First-principles data

We ran r2SCAN on Ba3NiON2 (P4/mmm) and found that its me* (∥ ab) is 0.64 mₑ and its electron mass parallel to the c-axis is 0.81 mₑ. We ran r²SCAN+rVV10 on Cs2Mg2BiP (P4mm) and found that its me* (∥ ab) is 0.31 mₑ and its electron mass parallel to the c-axis is 1.3 mₑ. When AlTe (R-3m) is calculated with r²SCAN+rVV10, the me* (∥ ab) is 0.52 mₑ and the electron mass parallel to the c-axis is 0.30 mₑ. We ran r²SCAN+rVV10 on C10H12Cl2N4O2Zn (P-1) and found that its effective electron mass along a direction 9° from [010] is 35 mₑ. We ran r²SCAN+U on Na3Co3MnO8 (R-3m) and found that its me* (∥ ab) is 1.4 mₑ and its electron mass parallel to the c-axis is 2.8 mₑ. When K2Sc2SnO6 (C2/m) is calculated with r2SCAN, the electron effective mass me* along the b direction is 0.51 mₑ, the effective mass of electrons at an angle of 3° to the crystallographic a axis is 0.54 mₑ and the electron effective mass in a direction tilted 3 degrees from the perpendicular to the ab plane is 0.80 mₑ. When Mn3TiO8 (P63mc) is calculated with r²SCAN+U, the me* (∥ ab) is 2.5 mₑ and the electron mass parallel to the c-axis is 2.1 mₑ. When Rb6CaI8 (R-3) is calculated with r²SCAN+rVV10, the me* (∥ ab) is 0.38 mₑ and the electron mass parallel to the c-axis is 0.35 mₑ. We ran r²SCAN+rVV10 on CsTmS2 (P63/mmc) and found that its me* (∥ ab) is 0.45 mₑ and its electron mass parallel to the c-axis is 0.53 mₑ. When NaSc2F7 (Cmmm) is calculated with r2SCAN, the electron mass parallel to the c-axis is 1.6 mₑ, the electron effective mass me* along the b direction is 3.7 mₑ and the effective mass of electrons along the crystallographic a axis is 9.3 mₑ. When LiCaBi (Pnma) is calculated with r²SCAN+rVV10, the electron effective mass me* along the b direction is 0.34 mₑ, the electron mass parallel to the c-axis is 0.51 mₑ and the effective mass of electrons along the crystallographic a axis is 1.1 mₑ. When Rb2CmTe3O12 (C2/m) is calculated with r2SCAN, the effective mass of conduction electrons along a direction inclined 4° to the reciprocal lattice vector a* is 9.0 mₑ, the electron effective mass me* along the b direction is 14 mₑ and the electron mass 4° off the c-axis is 16 mₑ. We ran r2SCAN on PbYIO6 (P-31c) and found that its me* (∥ ab) is 0.70 mₑ and its electron mass parallel to the c-axis is 0.79 mₑ. When SrCa4O5 (C2/m) is calculated with r2SCAN, the electron effective mass me* along the b direction is 0.55 mₑ, the effective mass of electrons at an angle of 19° to the crystallographic a axis is 0.56 mₑ and the electron effective mass in a direction tilted 19 degrees from the perpendicular to the ab plane is 0.58 mₑ. When NaSbCl2F4 (P42/m) is calculated with r2SCAN, the me* (∥ ab) is 0.77 mₑ and the electron mass parallel to the c-axis is 1.8 mₑ. When Na3NbBr7 (Cm) is calculated with r²SCAN+rVV10, the effective mass of electrons along the crystallographic a axis is 4.2 mₑ and the electron effective mass me* along the b direction is 8.7 mₑ. When Ga2SeS2 (I41md) is calculated with r²SCAN+rVV10, the me* (∥ ab) is 0.48 mₑ and the electron mass parallel to the c-axis is 0.54 mₑ. When orthorhombic lead chloride is calculated with r²SCAN+rVV10, the electron effective mass me* along the b direction is 0.65 mₑ, the effective mass of electrons along the crystallographic a axis is 0.68 mₑ and the electron mass parallel to the c-axis is 1.0 mₑ. We ran r2SCAN on Gd3ZnAlS7 (P63) and found that its me* (∥ ab) is 44 mₑ and its electron mass parallel to the c-axis is 17 mₑ. When ZnSnP14 (Pnma) is calculated with r2SCAN, the electron effective mass me* along the b direction is 0.56 mₑ, the electron mass parallel to the c-axis is 1.6 mₑ and the effective mass of electrons along the crystallographic a axis is 3.0 mₑ. When Ag3Co(NH3)2(CN)6 (C2/c) is calculated with r²SCAN+rVV10, the electron effective mass in a direction tilted 5 degrees from the perpendicular to the ab plane is 1.6 mₑ, the electron effective mass me* along the b direction is 2.2 mₑ and the effective mass of electrons at an angle of 5° to the crystallographic a axis is 10 mₑ. We ran r2SCAN on Li2AgBrCl2 (Cmc21) and found that its electron mass parallel to the c-axis is 0.45 mₑ, its electron effective mass me* along the b direction is 0.47 mₑ and its effective mass of electrons along the crystallographic a axis is 0.51 mₑ. When C9H17NO2 (P-1) is calculated with r²SCAN+rVV10, the me* at 21° from the (010) plane normal is 8.0 mₑ, the effective mass of electrons at an angle of 9° to the crystallographic a axis is 13 mₑ and the me* at 10° from [1−1−1] is 23 mₑ. We ran r2SCAN on LaSeF (P63/mmc) and found that its me* (∥ ab) is 0.53 mₑ and its electron mass parallel to the c-axis is 0.40 mₑ. We ran r2SCAN on GaSiF5 (Immm) and found that its effective mass of electrons along the crystallographic a axis is 0.36 mₑ and its electron effective mass me* along the b direction is 36 mₑ. When YMg2Cr3S8 (R-3m) is calculated with r2SCAN, the me* (∥ ab) is 0.84 mₑ and the electron mass parallel to the c-axis is 17 mₑ. We ran r2SCAN on Li4Ca2ThAs4 (Immm) and found that its electron effective mass me* along the b direction is 0.18 mₑ, its effective mass of electrons along the crystallographic a axis is 0.24 mₑ and its electron mass parallel to the c-axis is 43 mₑ. We ran r²SCAN+rVV10 on C15H14N2O6 (P-1) and found that its effective mass of electrons along the crystallographic a axis is 2.3 mₑ. When AgSbF4 (I41md) is calculated with r2SCAN, the me* (∥ ab) is 6.7 mₑ and the electron mass parallel to the c-axis is 0.59 mₑ. When UO2Cl (Cmcm) is calculated with r²SCAN+rVV10, the effective mass of electrons along the crystallographic a axis is 8.8 mₑ and the electron mass parallel to the c-axis is 17 mₑ. We ran r²SCAN+rVV10 on KLi2CeSb2 (P-3m1) and found that its me* (∥ ab) is 1.2 mₑ and its electron mass parallel to the c-axis is 1.8 mₑ. We ran r²SCAN+rVV10 on CaHgAl2Br8 (R-3) and found that its me* (∥ ab) is 1.5 mₑ and its electron mass parallel to the c-axis is 7.8 mₑ.